Computed values

Migration of the tungsten interstitial in germanium dioxide (GeO$_2$) (rutile, 3+ charge state, unpaired electrons: 1) was studied in RPA+ on r²SCAN's orbitals (remark: this method missed its lab check), where its migration barrier (along [0 0 1]) equals 2.29 eV. Cl migration by the interstitial mechanism in InP (zinc-blende, charge +1) was studied in RPA+ on HSE06's orbitals (remark: not checked against measurements), where its migration barrier (in all three dimensions) equals 1.22 eV. Within HSE06, migration of the potassium interstitial in gallium arsenide (GaAs) (zinc-blende, 1+ charge state) is found to have a migration barrier (in all three dimensions) of 1.33 eV. Within HSE06, vacancy-assisted diffusion of substitutional germanium on lanthanum sites in lanthanum oxide (La$_2$O$_3$) (space group P-3m1) (hexagonal, 2- charge state) (remark: The lowest form's or the saddle's largest moves, in the smaller cell and then in HSE06, add up to over 0.8 Å, so HSE06's value is less sure) is found to have a migration barrier (within the (0 0 1) plane) of 1.98 eV and a top of the highest hop in which the guest moves of 1.98 eV. Migration of the silver interstitial in aluminum arsenide (AlAs) (zinc-blende, 1+ charge state) was studied in HSE06, where its migration barrier (in all three dimensions) equals 0.34 eV. Within r2SCAN, migration of the bromine interstitial in alumina (Al$_2$O$_3$) (space group R-3c) (corundum, 1- charge state) is found to have a migration barrier (in all three dimensions) of 1.61 eV. S migration by the interstitial mechanism in InGaAs2 (ordered zinc-blende, charge 0) was studied in CCSD(T) embedded in RPA+ (remark: The program warned of gap_may_close), where its migration barrier (within the (0 0 1) plane) equals 0.88 eV. Migration of the iron interstitial in carbon (C) (diamond-cubic, neutral charge state, unpaired electrons: 2) was studied in HSE06, where its migration barrier (in all three dimensions) equals 0.64 eV.